* amorphous ternary oxide containing indium and gallium in a mole ratio of 1 to 2, Ga atom (bonded to 5 O; 3.73 Å from the defect) at interstitial H (charge -1; as a hydroxyl; nearest metals Ga at 2.4 Å, In at 2.6 Å, Ga at 2.7 Å, Ga at 2.8 Å and Ga at 3.1 Å): HSE06 on r²SCAN geometries (remark: such values missed their lab check; a learned potential made the glass; metals trap two of the electrons, and in HSE06 such forms are almost never as stable as charge +1; includes a lasting rearrangement of the glass) NQCC C_Q for Ga-71 -7.9 MHz
* wurtzite AlN [P63mc], Si on Al's site next to a vacancy of Al, charge -1, spin 1/2, about C1 symmetry, nucleus: Al with 4 N at 1.87 to 1.90 Å, 1.87 Å from the atom with the most spin, the higher in isotropic coupling's size of 2 such: DD-PBE0 on HSE06 geometries ²⁷Al C_Q 4.07 MHz, net unpaired spin inside the atomic Voronoi polyhedron 0.000 electrons
* amorphous In-Ga-Zn oxide (In:Ga:Zn = 1:3:2), Zn atom (neighbours O at 2.03 and 2.11 Å; H at 1.58 Å; nearest metal Zn at 2.48 Å; 1.58 Å from the defect) at an O vacancy with one H 2.6 Å away (charge -1; as H on metal; the missing O was bonded to 1 Ga and 3 Zn; the metals nearest to the vacant site are Ga at 1.5 Å, Zn at 1.7 Å, Zn at 1.8 Å, Zn at 3.0 Å and Ga at 3.3 Å): LAK ΔSCF on r²SCAN geometries (remark: not checked against measurements; a learned potential made the glass; metals trap two of the electrons, and in HSE06 such forms are almost never as stable as charge +1; without the cell's charged background, about 0.2 eV higher per unit of positive charge) Zn 2p XPS binding energy shift vs. the mean over Zn atoms in the defect-free film 0.38 eV
* t-phase HfO2 (space group P42/nmc) with 6.25 cation% Si and 6.25 cation% Sn, no applied stress, one SQS realization with cell contents Hf28Si2Sn2O64: r²SCAN+rVV10 (remark: the tetragonal cell is distorted, and is tetragonal only on average) V/N_cation 33.08 Å^3
* wurtzite ZnO, nitrogen–gallium defect pair (N_O–Ga_Zn), energetically preferred configuration in each charge state: DD-r²SCAN (remark: not checked against measurements) relaxation volume in charge state 0 -0.3 Å^3, strain derivative of the formation energy in charge state 0 under tensile biaxial strain in the (001) plane 6 meV/%, strain derivative of the defect formation energy for uniaxial stress along [100] (tensile strain positive), charge state 0, minimum over defect orientations 1 meV/%, rate of change of the formation energy with uniaxial-stress tensile strain along [100], q = 0, highest value over orientations 3 meV/%
* clean TiN(100) surface, Cl atom (in Cl2Si; bonded to Si, and to Ti of the surface; one of 2 alike) of the adsorbed product of the step SiCl3* → SiCl2* + Cl* (earlier: Si2Cl6 dissociates at its bond to SiCl3; SiCl3 = trichlorosilyl), coverage = 0.86/nm2: r²SCAN ΔSCF on r²SCAN+rVV10 geometries (remark: not checked against measurements; the program warned about the relaxation's electronic state; the product may have lower forms) ΔBE(Cl 2p3/2) vs. Cl bonded to Si in Si2Cl6(g) (adsorbate-free surface work function Φ added) -3.90 eV, Cl 2p3/2 BE shift, initial-state part (adsorbate-free surface WF added, reference: Cl bonded to Si in gas-phase Si2Cl6) -1.52 eV, Cl 2p3/2 BE shift due to final-state effects, referenced to Cl bound to Si in Si2Cl6 vapor (WF of the adsorbate-free surface added to the BE) -2.38 eV
* bare Al(111), band of the bend of CH bonded to two C (the 6th highest in wavenumber of 6 such; 2 modes per cell) at the reacting site after the step RuCp2 → Ru(C5H5)* + C5H5*, 1.1 nm² cell: r²SCAN+rVV10 (remark: such values missed their lab check in r2SCAN+rVV10; the product may have lower forms) harmonic freq. (intensity-weighted avg.) 766 cm-1, harmonic frequency with H replaced by D 570 cm-1
* two-step (AB) thermal ALD of Pt on single-crystal Pt(111), A = PtF6, B = HCHO, doses: 10 Pa for 2 s then 100 Pa for 10 s, with 5 s purges: a mean-field microkinetic model on optB88-vdW//rev-vdW-DF2 (worse than guessing on published processes) (remark: this model missed its lab check) upper bound of the ALD temperature window, 50–400 °C scan 175 °C